Relaxed structures from a DFT study of interstitial O near the interface of amorphous HfO2 on amorphous SiO2

They can include metastable forms and reference structures, such as a clean host or a free molecule. Learned potentials proposed many of the starting structures, and made any amorphous part.

A periodic cell (Hf40O151Si35, charge -2), relaxed in r2SCAN:
226
Lattice="11 0 0 0 11 0 0 0 24.3671" pbc="T T T"
O 7.051 3.68 0.062
Si 7.989 2.34 0.167
Hf 8.051 7.396 0.178
Hf 3.341 10.799 0.198
O 1.23 3.26 0.561
O 0.855 8.745 0.721
O 6.998 1.239 0.875
Hf 4.337 7.626 0.905
O 9.317 2.778 1.03
Hf 10.577 4.596 1.15
O 6.256 8.062 1.234
O 1.659 0.294 1.293
O 8.717 5.742 1.312
O 8.997 8.694 1.515
Hf 7.279 10.117 1.528
Hf 10.824 10.478 1.504
O 3.956 0.961 1.836
O 3.596 9.366 1.809
O 8.983 0.197 2.038
Hf 2.19 2.146 2.122
O 0.555 5.914 2.29
O 3.335 6.769 2.413
O 4.06 3.409 2.485
Hf 5.607 2.002 2.633
O 0.131 1.409 2.874
O 7.359 2.989 2.869
O 5.847 10.902 2.896
Hf 7.793 4.969 2.983
O 0.152 9.22 3.115
Hf 9.232 1.941 3.16
O 9.735 4.157 3.185
Hf 1.531 7.649 3.218
O 5.874 5.549 3.314
O 1.419 3.518 3.404
O 7.584 9.327 3.423
Hf 3.681 10.515 3.466
Hf 3.927 5.151 3.607
Hf 9.326 8.372 3.631
O 2.527 1.103 3.95
O 8.197 6.694 4.024
Hf 0.264 5.061 4.347
O 2.748 8.819 4.331
O 8.236 0.704 4.481
O 10.886 7.14 4.505
O 5.396 1.799 4.586
O 2.139 6.042 4.551
Hf 6.651 10.316 4.903
Hf 1.114 2.107 5.066
O 4.666 10.285 5.135
O 9.932 2.493 5.219
O 7.429 4.475 5.213
O 3.783 3.977 5.257
Hf 6.595 6.421 5.397
O 6.149 8.354 5.365
O 4.538 6.353 5.454
O 0.213 0.304 5.587
O 9.28 8.983 5.578
O 1.19 4.007 5.815
O 9.982 5.333 5.969
Hf 4.136 8.431 6.061
Hf 9.189 0.516 6.273
Hf 4.456 2.352 6.267
Hf 8.766 3.759 6.471
O 2.44 1.798 6.618
Hf 2.687 5.261 6.564
Hf 9.863 7.286 6.623
O 7.338 10.77 6.767
O 2.899 9.884 6.883
O 7.838 6.779 6.956
Hf 0.979 10.18 7.013
O 0.602 8.221 7.178
O 4.925 0.74 7.392
O 8.408 1.967 7.395
O 3.087 7.126 7.379
O 5.912 3.077 7.509
O 1.099 5.611 7.844
O 5.007 8.902 7.812
O 10.101 10.528 7.833
O 0.085 2.92 8.043
O 3.343 3.826 7.958
O 8.781 4.548 8.286
Hf 6.708 1.095 8.382
O 5.538 5.987 8.373
O 1.579 0.258 8.62
Hf 1.885 2.301 8.671
O 9.743 6.92 8.748
Hf 3.777 10.589 8.652
Hf 1.659 7.387 8.891
Hf 7.733 6.291 9.039
Hf 5.131 4.125 9.142
Hf 10.697 4.586 9.068
Hf 4.765 7.676 9.375
O 3.056 8.874 9.469
O 8.191 0.15 9.587
O 6.846 7.987 9.567
O 5.691 10.727 9.595
O 3.539 1.495 9.673
O 0.431 8.834 9.828
Hf 10.199 10.55 9.822
O 6.163 2.437 10.047
O 3.203 6.374 10.045
O 6.802 4.847 10.101
O 0.654 6.035 10.247
O 1.23 3.549 10.326
O 9.537 3.814 10.748
Hf 7.134 9.697 10.667
O 0.029 1.03 10.788
O 4.005 3.949 10.888
O 9.172 9.212 10.923
Hf 10.349 7.502 10.965
O 8.6 6.501 11.085
O 5.119 8.673 11.249
Hf 7.588 3.527 11.396
Hf 4.41 1.92 11.462
Hf 2.335 5.226 11.495
Hf 10.818 2.639 11.849
O 4.213 0.031 11.995
O 1.05 7.106 12.284
O 7.261 10.771 12.295
O 8.773 2 12.383
Si 4.405 9.512 12.445
O 2.694 2.206 12.502
O 6.287 2.21 12.631
O 7.505 4.982 12.661
Si 8.174 6.503 12.82
O 7.244 7.882 12.773
O 0.78 4.361 12.885
Si 7.51 1.156 13.021
O 9.756 7.275 13.035
O 3.047 8.817 13.003
O 3.426 5.875 13.066
O 1.699 10.909 13.578
Si 1.893 1.499 13.723
O 0.37 2.03 13.703
Si 0.28 7.234 13.692
O 5.397 9.536 13.736
Si 6.449 8.38 14.117
Si 2.093 9.472 14.132
O 9.561 4.107 14.341
Si 0.167 4.451 14.425
Si 4.311 5.994 14.392
O 0.744 8.611 14.393
O 8.104 6.295 14.541
O 5.509 7.1 14.505
O 7.71 0.836 14.591
O 4.917 4.494 14.632
O 0.377 6.043 14.749
O 2.764 1.798 15.048
O 7.486 9.153 15.155
Si 8.436 4.894 15.25
O 2.894 9.605 15.521
Si 7.933 10.648 15.661
O 0.732 3.784 15.786
O 7.178 3.964 15.761
O 3.468 6.324 15.777
Si 5.569 3.884 15.978
O 9.463 10.773 16.232
O 4.987 2.39 16.29
Si 3.438 1.931 16.495
O 9.284 5.236 16.588
O 0.437 1.382 16.908
O 7.093 0.052 16.976
Si 3.36 9.976 16.998
Si 0.947 2.926 17.125
O 4.989 4.75 17.244
Si 4.142 6.139 17.24
O 4.928 9.725 17.189
O 3.239 0.551 17.302
O 2.551 2.978 17.37
Si 10.125 0.602 17.46
O 5.263 7.241 17.607
O 2.529 9.06 18.029
Si 6.195 10.237 18.009
Si 8.993 5.649 18.094
O 9.207 1.771 18.166
O 7.644 6.473 18.212
O 3.012 6.412 18.381
O 0.185 3.435 18.482
O 10.231 6.541 18.605
O 6.938 8.929 18.614
Si 6.448 7.393 18.678
O 10.487 10.578 18.671
O 8.755 4.301 18.949
Si 9.719 3.025 19.078
Si 2.655 7.846 19.087
O 5.926 0.21 19.273
O 1.252 7.689 19.82
Si 10.72 7.252 19.956
Si 9.886 10.2 20.131
O 5.993 6.979 20.181
O 3.767 8.31 20.188
O 9.865 8.592 20.276
O 8.381 10.752 20.274
Si 6.943 0.44 20.508
O 7.133 2.023 20.73
O 9.651 2.69 20.678
Si 4.78 7.474 21.145
O 10.538 6.179 21.157
O 10.802 10.879 21.279
Si 8.298 2.753 21.59
O 3.91 6.235 21.706
O 6.281 10.815 21.827
O 7.79 4.242 21.962
O 5.43 8.397 22.321
O 0.918 1.867 22.633
Si 0.362 0.327 22.721
O 5.213 4.217 22.676
Si 10.683 6.582 22.722
O 1.031 7.529 22.728
O 2.585 4.105 22.771
Si 3.877 5.117 22.895
O 8.472 1.966 23.011
Si 6.154 9.71 22.972
O 1.669 10.282 23.021
Si 6.714 4.622 23.132
O 9.447 7.468 23.188
Si 1.964 2.785 23.499
O 6.83 6.156 23.534
O 10.808 5.305 23.7
Si 1.577 8.697 23.662
O 7.522 9.376 23.776
O 3.186 8.626 23.855
O 10.406 0.027 23.956
O 3.127 1.766 23.961
O 5.263 10.336 24.174
O 3.951 5.915 24.287

A periodic cell (Hf40O151Si35, charge -2), relaxed in r2SCAN:
226
Lattice="11 0 0 0 11 0 0 0 24.3671" pbc="T T T"
O 7.029 3.679 0.106
Si 7.995 2.362 0.204
Hf 8.036 7.347 0.18
Hf 3.317 10.761 0.21
O 1.228 3.255 0.554
O 0.793 8.741 0.578
O 7.017 1.234 0.899
Hf 4.334 7.6 0.893
O 9.311 2.785 1.09
Hf 10.58 4.609 1.138
O 6.246 8.019 1.249
O 1.648 0.279 1.254
O 9.022 8.708 1.418
Hf 10.824 10.432 1.416
O 8.72 5.793 1.468
Hf 7.256 10.083 1.493
O 3.986 0.899 1.856
O 3.461 9.287 1.864
O 8.994 0.141 2.01
Hf 2.224 2.104 2.09
O 0.637 5.864 2.259
O 4.14 3.385 2.521
O 3.447 6.707 2.454
Hf 5.64 1.969 2.705
O 0.155 1.373 2.872
O 5.853 10.818 2.927
O 7.378 2.995 2.976
O 0.211 9.149 3.003
Hf 9.242 1.879 3.147
O 9.815 4.107 3.222
Hf 7.895 4.971 3.234
Hf 1.647 7.64 3.213
O 7.545 9.157 3.33
O 1.495 3.448 3.412
Hf 9.34 8.304 3.443
Hf 3.742 10.462 3.5
O 5.98 5.495 3.618
Hf 4.01 5.101 3.702
O 2.545 1.008 3.932
Hf 0.374 4.999 4.31
O 8.37 6.67 4.291
O 8.203 0.604 4.42
O 10.946 7.123 4.4
O 2.76 8.772 4.447
O 5.318 1.709 4.62
O 2.19 5.987 4.558
Hf 6.704 10.115 4.895
Hf 1.13 1.992 5.028
O 9.998 2.317 5.191
O 4.717 10.165 5.195
O 3.816 3.881 5.311
O 9.31 9.091 5.337
O 7.653 4.434 5.427
O 6.189 8.177 5.493
O 0.288 0.168 5.607
O 4.495 6.281 5.56
O 1.228 3.902 5.817
Hf 6.555 6.224 5.762
O 10.163 5.309 5.979
Hf 9.209 0.368 6.174
Hf 9.898 7.313 6.238
Hf 4.162 8.366 6.165
Hf 4.415 2.208 6.354
Hf 9.086 3.632 6.593
Hf 2.698 5.149 6.611
O 2.378 1.67 6.661
O 7.339 10.68 6.731
O 8.099 6.892 7.041
O 0.528 8.04 7.15
Hf 0.952 10.056 7.08
O 2.893 9.747 7.173
O 8.463 1.843 7.344
O 3.078 7.04 7.386
O 4.929 0.588 7.498
O 5.895 2.962 7.5
O 10.01 10.311 7.745
O 3.386 3.715 7.947
O 10.973 3.007 8.03
O 1.179 5.481 8.037
O 5.883 5.846 7.959
O 5.082 8.778 7.952
Hf 6.76 1.049 8.346
O 8.79 4.434 8.362
Hf 1.759 2.213 8.643
O 1.228 0.249 8.691
Hf 7.825 6.17 8.938
Hf 1.706 7.323 8.88
Hf 3.891 10.426 8.908
Hf 5.17 4.102 9.116
Hf 10.729 4.609 9.286
O 9.794 6.543 9.328
Hf 4.917 7.457 9.45
O 8.232 0.056 9.536
O 3.462 1.415 9.501
O 3.178 8.557 9.632
O 7.027 7.834 9.688
O 0.487 8.816 9.668
Hf 10.257 10.583 9.738
O 5.776 10.767 9.746
O 3.683 5.888 9.867
O 6.233 2.472 9.967
O 1.223 3.486 10.341
O 6.688 5.052 10.278
O 1.054 6.147 10.534
Hf 7.264 9.63 10.702
O 10.818 1.164 10.751
O 4.089 3.653 10.855
O 9.481 3.983 10.918
O 9.289 9.208 10.919
Hf 10.477 7.568 11.051
O 5.197 8.484 11.243
Hf 4.479 1.67 11.278
O 3.781 10.676 11.341
Hf 2.534 4.893 11.428
Hf 7.519 3.641 11.572
Hf 10.662 2.637 12.019
O 9.12 6.601 12.167
Si 4.24 9.397 12.2
O 7.427 10.739 12.285
O 8.69 2.028 12.419
O 2.929 2.028 12.471
O 6.157 2.012 12.509
O 0.618 7.894 12.591
O 0.937 4.284 12.941
O 3.406 5.855 12.924
O 7.314 8.251 12.947
Si 7.449 1.135 13.01
O 3.081 8.653 13.06
O 7.439 4.35 13.296
O 5.247 9.844 13.425
O 0.49 1.693 13.541
Si 8.512 7.283 13.489
Si 2.064 1.468 13.717
O 2.297 10.9 13.947
O 9.677 4.139 14.147
Si 0.195 7.746 14.126
Si 6.184 8.68 14.057
O 9.642 8.201 14.238
Si 4.252 6.081 14.277
O 5.318 7.325 14.256
Si 0.207 4.648 14.398
Si 2.507 9.392 14.395
O 7.521 0.931 14.602
O 4.913 4.63 14.591
O 0.359 6.231 14.648
O 7.912 6.324 14.612
Si 8.221 4.715 14.85
O 2.665 2.238 14.992
O 1.153 8.731 14.967
O 7.034 9.354 15.278
O 3.391 6.41 15.64
O 3.537 9.36 15.652
O 0.702 3.943 15.77
O 7.081 3.867 15.762
Si 7.605 10.815 15.757
Si 5.492 3.959 15.956
O 4.833 2.513 16.34
O 9.119 5.091 16.343
O 9.109 10.862 16.377
Si 3.287 2.055 16.453
O 0.167 1.513 16.821
O 6.64 0.262 16.967
O 3.029 0.552 16.969
Si 0.783 3.022 17.083
Si 4.109 6.3 17.094
Si 3.327 9.989 17.122
O 4.938 4.91 17.177
O 5.216 7.459 17.342
O 2.367 2.951 17.449
Si 9.935 0.697 17.497
Si 8.829 5.621 17.81
O 7.529 6.547 17.95
O 2.26 9.12 17.976
O 4.634 9.899 18.012
Si 6.117 10.4 18.208
O 9.046 1.817 18.295
O 3.008 6.537 18.258
O 0.015 3.553 18.42
Si 6.403 7.538 18.442
O 10.047 6.507 18.454
O 6.994 9.058 18.47
O 10.4 10.65 18.651
O 8.556 4.374 18.831
Si 2.5 7.889 19.012
Si 9.572 3.159 19.061
O 6.063 0.346 19.489
O 1.11 7.553 19.692
Si 10.56 7.185 19.814
O 5.857 7.14 19.932
Si 9.894 10.195 20.122
O 3.541 8.329 20.195
O 9.803 8.585 20.174
O 8.442 10.791 20.489
Si 7.045 0.547 20.721
O 9.654 2.916 20.684
O 7.194 2.135 20.874
Si 4.704 7.538 21.006
O 10.411 6.164 21.079
O 10.917 10.825 21.213
O 3.98 6.236 21.647
Si 8.367 2.901 21.669
O 6.324 10.963 22.033
O 7.817 4.367 22.063
O 5.408 8.483 22.156
O 0.974 1.861 22.593
Si 10.628 6.568 22.637
O 0.989 7.516 22.62
Si 0.418 0.319 22.659
O 2.593 4.101 22.748
O 5.201 4.203 22.694
Si 3.876 5.135 22.849
Si 6.129 9.691 22.979
O 1.726 10.281 22.972
O 8.573 2.076 23.064
O 9.384 7.424 23.147
Si 6.675 4.633 23.195
Si 1.981 2.788 23.494
O 6.722 6.164 23.622
Si 1.572 8.671 23.559
O 10.764 5.316 23.673
O 3.171 8.594 23.839
O 7.491 9.307 23.769
O 10.435 0.037 23.879
O 3.126 1.769 24.026
O 3.898 5.933 24.244
O 5.249 10.207 24.259

A periodic cell (Hf40O151Si35), relaxed in r2SCAN:
226
Lattice="11 0 0 0 11 0 0 0 24.3671" pbc="T T T"
O 7.036 3.703 0.066
Si 7.988 2.383 0.181
Hf 8.05 7.359 0.154
Hf 3.327 10.77 0.215
O 1.214 3.267 0.559
O 0.818 8.744 0.587
O 7.012 1.272 0.92
Hf 4.342 7.608 0.897
O 9.304 2.807 1.074
Hf 10.601 4.616 1.149
O 6.256 8.014 1.218
O 1.655 0.278 1.262
O 9.048 8.725 1.398
Hf 10.826 10.425 1.397
O 8.728 5.84 1.497
Hf 7.261 10.089 1.474
O 3.992 0.903 1.863
O 3.454 9.289 1.872
O 8.998 0.152 1.976
Hf 2.237 2.109 2.064
O 0.666 5.867 2.274
O 4.164 3.391 2.511
O 3.455 6.715 2.469
Hf 5.655 1.965 2.676
O 0.154 1.372 2.888
O 5.837 10.795 2.922
O 7.375 3.025 2.973
O 0.205 9.15 3.007
Hf 9.233 1.886 3.101
O 9.823 4.124 3.225
Hf 7.911 4.981 3.226
Hf 1.638 7.646 3.205
O 7.538 9.128 3.292
O 1.505 3.45 3.401
Hf 9.34 8.285 3.4
Hf 3.733 10.463 3.498
O 5.989 5.514 3.64
Hf 4.023 5.1 3.67
O 2.543 1.01 3.916
Hf 0.399 4.99 4.32
O 8.365 6.674 4.338
O 8.17 0.594 4.358
O 10.932 7.108 4.387
O 2.76 8.764 4.459
O 5.344 1.687 4.605
O 2.203 5.984 4.582
Hf 6.676 10.092 4.839
Hf 1.119 1.966 4.993
O 10.006 2.306 5.149
O 4.687 10.182 5.225
O 3.885 3.884 5.308
O 9.279 9.104 5.297
O 7.666 4.434 5.439
O 6.15 8.168 5.443
O 4.481 6.29 5.576
O 0.295 0.148 5.698
Hf 6.553 6.221 5.725
O 1.284 3.874 5.811
O 10.196 5.303 6.018
Hf 9.212 0.321 6.062
Hf 4.129 8.367 6.137
Hf 9.848 7.308 6.2
Hf 4.44 2.184 6.307
O 2.423 1.635 6.61
Hf 9.113 3.605 6.565
Hf 2.759 5.155 6.575
O 7.295 10.642 6.69
O 8.396 1.82 7.142
O 8.077 6.831 7.062
O 0.48 8.031 7.121
Hf 0.82 10.076 7.264
O 2.772 9.709 7.363
O 4.89 0.577 7.54
O 5.952 2.89 7.516
O 3.188 7.004 7.483
O 9.782 10.291 7.761
O 3.445 3.681 7.913
O 5.094 8.745 7.886
O 10.996 3.054 7.955
O 1.272 5.504 8.04
O 5.88 5.774 7.998
Hf 6.785 0.963 8.205
O 8.807 4.27 8.448
Hf 1.826 2.242 8.503
O 0.833 0.495 8.695
Hf 1.683 7.417 8.797
Hf 7.839 6.068 8.944
Hf 4.041 10.332 8.949
Hf 5.206 4.016 9.093
Hf 10.819 4.614 9.207
O 9.825 6.505 9.261
Hf 4.912 7.365 9.347
O 3.28 1.205 9.498
O 8.42 1.136 9.64
O 0.441 8.959 9.57
O 6.12 10.451 9.59
O 3.202 8.483 9.675
Hf 10.064 10.816 9.732
O 6.939 7.6 9.809
O 5.949 2.242 10.021
O 3.894 5.774 10.001
O 1.307 3.514 10.243
O 6.896 4.647 10.15
O 1.119 6.312 10.525
Hf 7.947 2.913 10.592
O 3.729 3.489 10.588
O 9.064 9.256 10.635
O 9.799 3.722 10.883
Hf 10.441 7.691 10.902
Hf 7.062 9.351 11.001
O 10.768 0.899 11.178
O 5.131 8.328 11.301
O 3.937 10.586 11.265
Hf 4.168 1.638 11.422
Hf 2.609 5.12 11.53
Hf 0.234 2.631 11.865
O 4.276 3.811 11.937
O 9.001 6.65 11.901
Si 4.2 9.309 12.218
O 7.412 10.871 12.175
O 2.321 1.818 12.313
O 7.81 2.439 12.45
O 0.355 7.951 12.598
O 5.431 1.444 12.911
O 1.047 4.361 12.945
O 7.269 8.205 12.99
O 2.908 8.773 13.011
Si 7.005 1.154 13.057
O 3.371 6.086 13.076
Si 8.409 7.058 13.324
O 5.24 9.737 13.417
Si 1.792 1.433 13.834
O 0.293 1.998 13.779
O 1.81 10.863 14.046
O 7.705 5.864 14.147
Si 0.062 7.612 14.14
O 9.64 4.164 14.244
Si 6.187 8.675 14.17
O 9.457 7.795 14.325
Si 0.241 4.552 14.402
Si 4.275 6.111 14.407
Si 2.269 9.379 14.384
O 5.365 7.332 14.461
O 7.462 0.913 14.59
O 4.999 4.66 14.589
O 0.424 6.134 14.628
O 2.787 2.141 14.872
O 0.991 8.611 14.989
Si 8.396 4.764 15.123
O 7.072 9.386 15.322
O 3.394 9.376 15.54
O 7.193 3.825 15.702
O 0.699 3.897 15.805
O 3.451 6.348 15.798
Si 7.694 10.855 15.764
Si 5.578 3.937 15.931
O 4.94 2.472 16.231
O 9.246 10.903 16.256
Si 3.393 2.018 16.364
O 9.119 5.448 16.398
O 3.105 0.549 16.947
O 0.328 1.452 16.854
Si 3.377 9.974 17.038
O 6.884 0.294 17.085
Si 0.903 2.973 17.108
O 5.067 4.833 17.204
Si 4.206 6.221 17.233
O 2.509 2.967 17.34
Si 10.034 0.667 17.459
O 5.329 7.359 17.482
O 4.807 9.849 17.686
Si 8.951 5.729 17.972
O 2.395 9.099 17.973
O 9.167 1.821 18.234
O 7.649 6.581 18.231
Si 6.19 10.39 18.208
O 3.107 6.494 18.393
O 0.173 3.492 18.467
O 10.228 6.551 18.507
Si 6.461 7.538 18.621
O 7.028 9.056 18.587
O 10.402 10.596 18.622
O 8.724 4.35 18.773
Si 9.703 3.115 19.064
Si 2.612 7.907 19.06
O 5.961 0.284 19.513
O 1.219 7.65 19.771
Si 10.682 7.242 19.889
O 5.919 7.123 20.093
Si 9.891 10.209 20.116
O 3.665 8.408 20.202
O 9.853 8.598 20.226
O 8.416 10.786 20.424
Si 7.014 0.532 20.694
O 9.685 2.873 20.68
O 7.206 2.119 20.804
O 10.492 6.174 21.1
Si 4.729 7.569 21.099
O 10.895 10.884 21.197
Si 8.367 2.871 21.633
O 3.928 6.297 21.699
O 7.827 4.345 22.006
O 6.339 10.986 22.046
O 5.411 8.506 22.254
Si 0.424 0.338 22.647
O 0.991 1.875 22.592
O 5.209 4.242 22.648
O 1.033 7.513 22.644
Si 10.666 6.581 22.663
O 2.597 4.122 22.768
Si 3.879 5.153 22.864
O 8.547 2.058 23.043
Si 6.148 9.735 23.016
O 1.73 10.291 22.961
Si 6.694 4.646 23.139
O 9.422 7.451 23.145
Si 1.979 2.807 23.5
O 6.776 6.177 23.559
Si 1.594 8.689 23.564
O 10.773 5.33 23.697
O 3.195 8.626 23.846
O 7.521 9.345 23.783
O 10.448 0.048 23.872
O 3.116 1.8 24.077
O 3.935 5.926 24.275
O 5.285 10.261 24.305

A periodic cell (Hf40O151Si35, charge -1, net moment 1 μB), relaxed in r2SCAN:
226
Lattice="11 0 0 0 11 0 0 0 24.3671" pbc="T T T"
O 7.027 3.702 0.057
Si 7.975 2.378 0.183
Hf 8.055 7.345 0.168
Hf 3.33 10.783 0.2
O 1.242 3.243 0.556
O 0.811 8.747 0.587
O 6.991 1.269 0.905
Hf 4.339 7.623 0.891
O 9.296 2.8 1.067
Hf 10.598 4.601 1.148
O 1.65 0.284 1.211
O 6.259 8 1.22
O 9.044 8.714 1.402
Hf 10.816 10.441 1.4
O 8.733 5.81 1.481
Hf 7.251 10.084 1.475
O 3.967 0.908 1.864
O 3.45 9.293 1.873
O 8.975 0.152 1.964
Hf 2.193 2.085 2.1
O 0.656 5.857 2.268
O 3.45 6.72 2.447
O 4.154 3.396 2.491
Hf 5.639 1.97 2.678
O 0.137 1.326 2.821
O 5.832 10.796 2.917
O 7.373 3.01 2.97
O 0.206 9.163 3.001
Hf 9.236 1.878 3.11
O 9.824 4.106 3.22
Hf 7.917 4.97 3.242
Hf 1.643 7.656 3.2
O 7.537 9.133 3.291
O 1.465 3.416 3.418
Hf 9.341 8.293 3.411
Hf 3.735 10.46 3.507
Hf 4.035 5.103 3.65
O 6 5.501 3.638
O 2.517 0.989 3.938
Hf 0.393 4.993 4.316
O 8.377 6.675 4.31
O 8.187 0.59 4.364
O 10.945 7.127 4.391
O 2.203 5.983 4.549
O 2.774 8.757 4.45
O 5.32 1.684 4.596
Hf 6.682 10.093 4.845
Hf 1.147 1.968 5.077
O 10.04 2.297 5.146
O 3.866 3.874 5.248
O 4.693 10.177 5.229
O 9.273 9.113 5.3
O 7.705 4.438 5.443
O 6.16 8.162 5.436
O 4.482 6.29 5.558
Hf 6.564 6.216 5.744
O 0.317 0.148 5.755
O 1.277 3.898 5.809
O 10.207 5.332 6.014
Hf 9.235 0.304 6.076
Hf 4.142 8.364 6.149
Hf 9.884 7.339 6.222
Hf 4.43 2.199 6.323
Hf 2.764 5.173 6.541
Hf 9.169 3.607 6.585
O 2.418 1.651 6.678
O 7.303 10.648 6.686
O 8.094 6.854 7.046
O 8.419 1.827 7.128
O 0.501 8.086 7.131
O 2.789 9.691 7.391
Hf 0.855 10.154 7.382
O 4.897 0.579 7.539
O 5.953 2.886 7.516
O 3.221 6.992 7.495
O 3.48 3.7 7.784
O 9.783 10.302 7.787
O 5.13 8.72 7.88
O 0.044 3.113 7.982
O 1.292 5.518 8.03
O 5.902 5.792 7.962
Hf 6.793 0.985 8.19
O 8.817 4.287 8.445
Hf 1.923 2.351 8.65
O 0.78 0.62 8.761
Hf 1.699 7.434 8.784
Hf 7.835 6.068 8.92
Hf 4.1 10.303 8.973
Hf 5.167 3.999 9.127
Hf 10.816 4.664 9.235
O 9.814 6.553 9.231
Hf 4.939 7.347 9.351
O 3.228 1.065 9.479
O 8.41 1.182 9.631
O 0.484 9.01 9.568
O 6.177 10.446 9.557
O 3.237 8.455 9.687
O 6.956 7.594 9.816
Hf 10.046 10.889 9.763
O 5.933 2.238 10.029
O 3.987 5.729 10.037
O 6.875 4.657 10.142
O 3.551 3.355 10.23
O 1.199 3.551 10.342
O 1.103 6.32 10.477
Hf 7.912 2.933 10.612
O 9.087 9.279 10.632
O 9.73 3.781 10.912
Hf 10.479 7.713 10.883
Hf 7.088 9.359 10.987
O 10.644 0.933 11.276
O 5.162 8.347 11.304
O 3.997 10.61 11.261
Hf 4.108 1.729 11.399
Hf 2.705 4.986 11.507
Hf 0.132 2.673 11.941
O 9.032 6.675 11.889
O 4.149 3.727 12.184
Si 4.231 9.341 12.216
O 7.392 10.886 12.164
O 2.22 1.754 12.284
O 7.776 2.451 12.472
O 0.375 7.949 12.597
O 5.386 1.451 12.889
Si 6.952 1.16 13.047
O 1.054 4.334 12.996
O 3.38 6.083 13.047
O 7.292 8.217 12.991
O 2.928 8.806 12.999
Si 8.434 7.07 13.311
O 5.255 9.745 13.44
Si 1.754 1.418 13.826
O 0.257 1.992 13.844
O 7.725 5.867 14.123
Si 0.082 7.603 14.135
O 1.786 10.856 14.099
Si 6.2 8.67 14.165
O 9.648 4.158 14.261
O 9.477 7.799 14.324
Si 0.254 4.548 14.432
Si 4.278 6.112 14.374
O 5.379 7.325 14.445
Si 2.283 9.375 14.38
O 7.408 0.904 14.585
O 5.015 4.67 14.584
O 0.423 6.13 14.653
O 2.775 2.14 14.844
O 1.02 8.587 14.991
Si 8.398 4.774 15.115
O 7.078 9.37 15.334
O 3.41 9.359 15.54
O 7.199 3.834 15.702
O 3.463 6.352 15.777
Si 7.671 10.855 15.756
O 0.681 3.906 15.854
Si 5.581 3.94 15.918
O 4.942 2.473 16.202
O 9.225 10.921 16.248
Si 3.396 2.013 16.326
O 9.101 5.477 16.393
O 3.131 0.545 16.92
O 0.333 1.434 16.87
Si 3.379 9.969 17.028
O 6.86 0.287 17.083
Si 0.913 2.953 17.126
O 5.061 4.825 17.199
Si 4.22 6.225 17.207
O 2.521 2.947 17.33
Si 10.024 0.66 17.456
O 5.366 7.343 17.453
O 4.793 9.823 17.714
Si 8.964 5.729 17.972
O 2.379 9.114 17.969
O 9.168 1.814 18.242
Si 6.18 10.38 18.209
O 7.672 6.578 18.287
O 3.128 6.519 18.371
O 0.2 3.456 18.502
O 10.249 6.541 18.504
Si 6.467 7.534 18.619
O 7.032 9.052 18.584
O 10.379 10.576 18.611
O 8.749 4.341 18.759
Si 2.613 7.919 19.048
Si 9.715 3.102 19.073
O 5.955 0.271 19.518
O 1.228 7.641 19.767
Si 10.692 7.233 19.89
O 5.899 7.125 20.083
Si 9.883 10.199 20.113
O 3.657 8.421 20.199
O 9.861 8.588 20.228
O 8.406 10.767 20.428
Si 7.008 0.519 20.699
O 9.679 2.866 20.688
O 7.202 2.107 20.8
O 10.501 6.165 21.101
Si 4.715 7.572 21.094
O 10.885 10.89 21.185
Si 8.358 2.863 21.635
O 3.912 6.297 21.685
O 7.817 4.338 21.996
O 6.332 10.978 22.052
O 5.406 8.501 22.248
Si 0.413 0.334 22.643
O 0.976 1.873 22.591
O 5.204 4.25 22.636
O 1.033 7.507 22.648
Si 10.672 6.568 22.668
O 2.595 4.119 22.764
Si 3.872 5.157 22.857
O 1.714 10.284 22.943
O 8.533 2.052 23.042
Si 6.15 9.721 23.02
Si 6.689 4.648 23.134
O 9.423 7.43 23.149
Si 1.995 2.788 23.489
O 6.777 6.179 23.548
Si 1.585 8.693 23.565
O 10.784 5.31 23.691
O 3.189 8.636 23.838
O 7.524 9.329 23.776
O 10.431 0.039 23.861
O 3.154 1.764 23.98
O 3.933 5.94 24.26
O 5.29 10.235 24.315
